Computed values

Task: estimate the r2SCAN+rVV10 result for Pd2S (Fmm2).
Answer: volume per atom 16.6 Å^3/atom